* Zn₄Pt₄Sr₃ (space group Immm): r2SCAN Im ε_inter at ħω = 3 eV 9.8, Im ε_inter at ħω = 5 eV 3.9
* Ga₂Ir₂Y (space group I4/mmm): r2SCAN Im ε_inter at ħω = 0.5 eV 35, Im ε_inter at ħω = 0.75 eV 19, Im ε_inter at ħω = 1 eV 13, Im ε_inter at ħω = 1.25 eV 16, Im ε_inter at ħω = 1.5 eV 17, Im ε_inter at ħω = 2 eV 19
* Ga₃IrLa₃Si₂ (space group P6̄2m): r2SCAN Im ε_inter at ħω = 0.5 eV 6.5, Im ε_inter at ħω = 0.75 eV 13, Im ε_inter at ħω = 1 eV 16, Im ε_inter at ħω = 1.25 eV 24, Im ε_inter at ħω = 1.5 eV 29, Im ε_inter at ħω = 2 eV 25
* BiIn₂Sr (space group P4/mmm): r2SCAN+rVV10 Im ε_inter at ħω = 3 eV 8.3, Im ε_inter at ħω = 5 eV 4.2